Calculated properties

- Sc4ZrCo (space group P4/mmm): r2SCAN meta-GGA minimum Sc–Co interatomic distance 2.72 angstrom, shortest Sc–Sc distance 3.03 angstrom, shortest Zr–Zr distance 3.19 angstrom